Simulation summary

[r²SCAN+U shifted to the HSE06 gap] MoF3 (R-3c, rhombohedral): refractive index at 589 nm (across c) = 1.66, refractive index at 589 nm (along c) = 1.68
[r2SCAN meta-GGA] Ti2PtN (Cmcm): field gradient Vzz (N) = 0.83 ×10²¹ V/m², field gradient's asymmetry (N) = 0.15, quadrupole coupling size (N) = 0.408 MHz, highest NQR line (N) = 0.321 MHz
[r2SCAN meta-GGA] FeMnMo (Imma, orthorhombic): mean Bader charge (Mo) = 0.31 e, mean Bader charge (Mn) = 0.06 e, mean Bader charge (Fe) = -0.37 e
[r2SCAN meta-GGA] Al10Fe2Sc (Cmcm, orthorhombic): resistivity times mean free path along worst axis = 51.7 ×10⁻¹⁶ Ω m²
[r²SCAN+U] VKOF3 (Pnma, orthorhombic): field gradient Vzz (V) = -4.92 ×10²¹ V/m², field gradient's asymmetry (V) = 0.24, quadrupole coupling size (V) = 6.18 MHz, highest NQR line (V) = 1.32 MHz, field gradient Vzz (O) = -2.24 ×10²¹ V/m², field gradient's asymmetry (O) = 0.67
[r2SCAN meta-GGA] AlSc6Si2 (Immm, orthorhombic): states at the Fermi level = 0.69 per eV per atom
[r²SCAN+rVV10] NpBi2K3S6 (C2/m, monoclinic): mean Bader charge (K) = 0.80 e, mean Bader charge (Bi) = 1.37 e, mean Bader charge (Np) = 1.89 e, mean Bader charge (S) = -1.17 e
[r²SCAN+rVV10] InAgCl4 (P-42c, tetragonal): mean Bader basin volume (Ag) = 23.9 Å³, mean Bader basin volume (In) = 17.4 Å³, mean Bader basin volume (Cl) = 32.5 Å³
[r²SCAN+rVV10] C9H13N3O4 (P-1): nearest neighbours (H–N) = 1.03 Å, nearest neighbours (H–O) = 1.03 Å, nearest neighbours (C–H) = 1.08 Å, nearest neighbours (C–O) = 1.22 Å, nearest neighbours (C–N) = 1.32 Å
[r2SCAN meta-GGA] Pt2Y7Se2 (Imm2, orthorhombic): reflectance (450 nm) = 34 %, reflectance (550 nm) = 43 %, reflectance (633 nm) = 48 %, reflectance (650 nm) = 48 %
[r²SCAN+U] CoLaB5O10 (P2_1/c, monoclinic): formation energy = -2.77 eV per atom
[HSE06 hybrid DFT] Y5CsS8 (C2/m, monoclinic): calculated least direct gap = 3.20 eV, calculated band gap with spin-orbit coupling = 3.07 eV